First-principles data

r2SCAN+rVV10 run on Ruddlesden-Popper Sr5Ti4O13 with 2 Zr for Ti in 2 formula units, lowest arrangement found, stress-free, space group Cc, the ideal Ruddlesden-Popper cell's axes a ≤ b (remark: not checked against measurements; the cell is polar, so this may be a frozen ferroelectric's response; includes local shifts around the defects) finished: ionic polarization from formal charges = 3.6 μC/cm²
DFT (PBEsol) run on CaTiO3 perovskite with 1 Ca→K and 1 Ti→Ta substitutions per 8 formula units, one quasi-random cell, stress-free, space group P1, pseudocubic axes a ≤ b ≤ c (remark: not checked against measurements; the perovskite cell's tilts and polarity may come from its cation order; the cell is polar, so this may be a frozen ferroelectric's response; includes local shifts around the defects) finished: ionic polarization from formal charges = 13.1 μC/cm²